Simulation summary

CsCl-type LaTl (Pm-3m), (110) surface, 11.1 Å film by PET-OMAD-S (machine-learned potential) -> E_surf 0.59 J m⁻²
CdK2GeO4 (I-4), (100) surface, film thickness 5.9 Å by LDA (remark: doubtful: it includes the strain energy of another functional's geometry) -> E_surf 0.45 J m⁻²
Cu3Pd (I4/mmm), (100) surface, film thickness 3.7 Å by BLYP (remark: doubtful: it includes the strain energy of another functional's geometry) -> E_surf 1.20 J m⁻²
L12 Co3Ti (Pm-3m), (311) surface, film thickness 5.3 Å by PET-OMat-S (machine-learned potential) -> E_surf 2.62 J m⁻²
BiSc2La2Sb (I4mm), (100) surface, film thickness 4.5 Å by vdW-DF3-opt2 (remark: doubtful: it includes the strain energy of another functional's geometry) -> E_surf 1.11 J m⁻²
Ti3Ca2O8 (C2/m), (110) surface, film thickness 15.7 Å by r²SCAN+D3(BJ) -> E_surf 1.17 J m⁻²
In2Cs2As2O (C2/m), (010) surface, film thickness 4.3 Å by HSE -> E_surf 0.37 J m⁻²
FeNbGe (Pnma), (010) surface, film thickness 7.6 Å by PET-OMat-S (machine-learned potential) -> E_surf 2.13 J m⁻²
Nb2Ni3Si (P63/mmc), (10-10) surface, 4.2 Å film by r²SCAN -> E_surf 2.59 J m⁻²
HfNiGa (P-62m), (10-10) surface, 11.8 Å film by HSE (remark: doubtful: it includes the strain energy of another functional's geometry) -> E_surf 2.37 J m⁻²
Ge4S2SeTe (P21/m), (010) surface, 3.9 Å film by WC (remark: doubtful: it includes the strain energy of another functional's geometry) -> E_surf 0.23 J m⁻²
CoUP2 (P4/nmm), (100) surface, film thickness 3.6 Å by MACE-MPA-0 (machine-learned potential) -> E_surf 1.37 J m⁻²
Sn2Pd4Ca3 (C2/m), (010) surface, film thickness 6.8 Å by HSE (remark: doubtful: it includes the strain energy of another functional's geometry) -> E_surf 0.99 J m⁻²
Al6CoGe2 (P-62m), (10-10) surface, film thickness 23.0 Å by r²SCAN+rVV10 (remark: doubtful: it includes the strain energy of another functional's geometry) -> E_surf 0.95 J m⁻²
Y3BiTe2 (C2/m), (010) surface, 13.0 Å film by PET-OMat-S (machine-learned potential) -> E_surf 0.58 J m⁻²
AuNiBi2 (P-3m1), (10-10) surface, 7.5 Å film by HSEsol+SOC (remark: doubtful: it includes the strain energy of another functional's geometry) -> E_surf 0.58 J m⁻²